Computed values

MnB4(010) surface in Pnnm, film thickness 8.0 Å by r²SCAN → density of states within about 0.2 eV of the Fermi level 0.187 states/eV per atom, spin polarisation near the Fermi level -23.47 %, largest spin moment on one atom 1.854 μB
TiRuRhZn(110) surface in F-43m, film thickness 4.3 Å by r²SCAN → density of states within about 0.2 eV of the Fermi level 0.876 states/eV per atom